When SiI3(ads) on CoSi2(111) with Si termination is calculated with optB88-vdW//rev-vdW-DF2 (remark: the same calculation in rev-vdW-DF2 missed its lab check; some starts fell apart, so it may be short-lived), the ΔE_form with HI, SiH4 and H2 gases as the energy reference is -3.52 eV.

We ran HISS on O-site Cl in amorphous In-Ga mixed oxide ([In]:[Ga] = 3:1) (O site originally coordinated by two Ga (1.81, 1.99 Å) and one In (2.10 Å), Fermi level at the CBM, referenced to ½Cl2 and ½O2) (remark: a learned potential made the glass; not checked against measurements; one site in one model; the ion has left its site, so it's more like an interstitial near a neutral vacancy) and found that its formation energy in charge state -1 is 2.91 eV.

We ran r2SCAN on the F_O defect in a-In-Ga-Zn-O with a cation ratio of In:Ga:Zn = 1:2:1 (O site, host d(O–Zn) = 1.93, 1.94, 2.01 Å and d(O–Ga) = 2.02 Å, EF = E_CBM, μ = ½E(F2) and ½E(O2)) (remark: a learned potential made the glass; not checked against measurements; one site in one model) and found that its formation energy in charge state +1 is -1.37 eV.

We ran r2SCAN+rVV10//rev-vdW-DF2 on BH2/Ir(111) (remark: the same calculation in rev-vdW-DF2 missed its lab check) and found that its energy of formation from BH3(g) and H2(g) is -2.62 eV.

We ran r2SCAN+rVV10//rev-vdW-DF2 on Al(N(CH3)2) adsorbed on Mo(321) (remark: the same calculation in rev-vdW-DF2 missed its lab check) and found that its E_form using solid Al and CH4, NH3 and H2 gases as references is -0.74 eV.

When CCCHCHCC adsorbed on Al/Ni-terminated NiAl(110) is calculated with optB88-vdW//rev-vdW-DF2 (remark: the same calculation in rev-vdW-DF2 missed its lab check), the energy of formation from CH4(g) and H2(g) is 8.87 eV.

When surface-bound Ir(CO)2 on IrSi (011) in the b < a < c axis setting, Si-terminated is calculated with r2SCAN+rVV10//rev-vdW-DF2 (remark: the same calculation in rev-vdW-DF2 missed its lab check), the E_form using solid Ir and CH4, H2O and H2 gases as references is 2.47 eV.

We ran rev-vdW-DF2 on SiCl3 on Si-terminated tetragonal MoSi2(112) (remark: this method missed its lab check; some starts fell apart, so it may be short-lived) and found that its ΔE_form with HCl, SiH4 and H2 gases as the energy reference is -3.52 eV.

We ran HISS on interstitial N2 in low-density a-InGaZnO4 (5.24 g/cm³) (at a void-edge site hosting molecular N2 at q = 0, neither N coordinated to a metal, EF = EC, N2 gas reference) (remark: a learned potential made the glass; not checked against measurements; without dispersion; one site in one model) and found that its formation energy in charge state 0 is -0.02 eV.

We ran RPBE//rev-vdW-DF2 on RhHF5/Rh(111) (remark: the same calculation in rev-vdW-DF2 missed its lab check) and found that its formation energy relative to Rh(s), HF(g) and H2(g) is 3.67 eV.

We ran r2SCAN on interstitial H near the interface of SiO2 on Si0.75Ge0.25(110) strained to Si (8.5 Å into the Si0.75Ge0.25 from interface 2, bonded to 2 Si at charge +1, bonded to 1 Si at charge -1, Fermi level at the VBM of Si0.75Ge0.25, against H2 molecules) (remark: one site in one model; not checked against measurements) and found that its defect formation energy in charge state +1 is 1.26 eV, its defect formation energy in charge state 0 is 1.73 eV and its defect formation energy in charge state -1 is 1.80 eV.

We ran HISS on interstitial fluorine in amorphous indium gallium zinc oxide (In:Ga:Zn = 4:1:1) (fluoride site at q = -1, F–In bond lengths 2.19 and 2.25 Å, Fermi level at the CBM, referenced to ½F2) (remark: a learned potential made the glass; not checked against measurements; one site in one model; includes a lasting rearrangement of the glass) and found that its formation energy in charge state -1 is -3.56 eV.

When an interstitial O2 molecule in amorphous In-Zn oxide (In:Zn = 1:3) (at a site beside a void where it rests at charge 0 as a triplet O2 molecule, with O bonded to no metal, and O bonded to Zn at 2.27 Å, Fermi level at the conduction band minimum, against O2 gas) is calculated with HSE06 (remark: a learned potential made the glass; not checked against measurements, and a related check on crystals missed; without dispersion; one site in one model), the formation energy in charge state 0 is 1.49 eV and the formation energy in charge state -1 is 0.54 eV.

We ran optB88-vdW//rev-vdW-DF2 on Si(CH3)2(OC(CH3)(CHC(CH3)(O)))(ads) on Ni(111) (remark: the same calculation in rev-vdW-DF2 missed its lab check) and found that its formation energy with CH4(g), H2O(g), SiH4(g) and H2(g) as reference species is 3.04 eV.

We ran r2SCAN+rVV10//rev-vdW-DF2 on CH3C(CH)CHC(CH2)CH3/Ru(0001) (remark: the same calculation in rev-vdW-DF2 missed its lab check) and found that its energy of formation from CH4(g) and H2(g) is 4.57 eV.

When atomic H adsorbed on Si-terminated C54-TiSi2(111) precovered with 3.7 N(CH3)2 per nm² (cell cross-section 1.36 nm^2) is calculated with rev-vdW-DF2 (remark: this method missed its lab check on clean surfaces), the reaction energy of formation from gaseous H2 is -0.42 eV and the change in E_ads with respect to the pristine surface (positive = less strongly bound) is -0.15 eV.